DFT results

Ba$_{6}$Cl$_{2}$O$_{12}$Ru$_{3}$ (P-3m1) by r2SCAN (remark: With all its spins parallel, the crystal lies 26 meV per spin above this order in r2SCAN, which is far more than in the model. So its spins don't follow the model, and none of these values can be relied on) → Curie–Weiss θ -21 K
Cr$_{4}$Nb$_{5}$Ru (P4/mmm) by r2SCAN → Curie–Weiss θ 474 K, energy span of the magnon dispersion 587 meV
Cs$_{2}$EuI$_{4}$ (I4/mmm) by r2SCAN+U → Curie–Weiss θ -12 K
europium(II) telluride (Pm-3m) by r2SCAN+U → Curie–Weiss θ 13 K; vs experiment: EuTe (Fm-3m): Curie-Weiss temperature = -6 K
AsCrZr (P-62m) by r2SCAN → Curie–Weiss θ 294 K
BCrPt (Cmcm) by r2SCAN → Curie–Weiss θ -1910 K
InTiZr$_{2}$ (C2/m) by r2SCAN → Curie–Weiss θ -649 K
CrCo3 (I4/mmm) by r2SCAN → Curie–Weiss θ -71 K, spin wave stiffness parameter D$_{sw}$ 2550 meV Å², magnetic exchange stiffness (A$_{ex}$) 29 pJ/m
H$_{2}$Mn$_{3}$O$_{6}$ (C2/m) by r2SCAN+U → Curie–Weiss θ -2.6 K
Ga$_{3}$InZr$_{6}$ (Cmcm) by r2SCAN → Curie–Weiss θ 8.8 K, minimum magnon velocity v$_{min}$ 31 km/s
Ti4WBi2 (I4/mcm) by r2SCAN → Curie–Weiss θ -17 K
Pt$_{6}$VZn (P4/mmm) by r2SCAN → Curie–Weiss θ 244 K
RuTaV (I4mm) by r2SCAN → Curie–Weiss θ 79 K
Zr2Mn3Ga (R-3m) by r2SCAN (remark: With all its spins parallel, the crystal lies 55 meV per spin above this order in r2SCAN, which is far more than in the model. So its spins don't follow the model, and none of these values can be relied on) → Curie–Weiss θ 1930 K
LaFeC2 (Amm2) by r2SCAN (remark: With all its spins parallel, the crystal lies 116 meV per spin above this order in r2SCAN, which is far more than in the model. So its spins don't follow the model, and none of these values can be relied on) → Curie–Weiss θ -37 K
AgMn$_{3}$O$_{8}$ (C2/m) by r2SCAN → Curie–Weiss θ 48 K
olivine-type GeMn$_{2}$Se$_{4}$ by r2SCAN → Curie–Weiss θ -293 K
AgCl$_{5}$MnNa$_{2}$ (Cmc2$_{1}$) by r2SCAN+U → Curie–Weiss θ -4.4 K
K$_{2}$Mn$_{2}$O$_{3}$ (P2$_{1}$/c) by r2SCAN → Curie–Weiss θ -745 K
EuH$_{8}$La$_{2}$ (Immm) by r2SCAN+U → Curie–Weiss θ 6.5 K
12R-Ba$_{4}$O$_{12}$Ru$_{3}$Zr by r2SCAN → Curie–Weiss θ -183 K
HfMn4Al (F-43m) by r2SCAN → Curie–Weiss θ -1650 K
Cl$_{3}$EuFr (P4/mbm) by r2SCAN+U → Curie–Weiss θ -3.4 K
LiO$_{5}$S$_{2}$Ti$_{2}$Y$_{2}$ (Immm) by r2SCAN → Curie–Weiss θ 213 K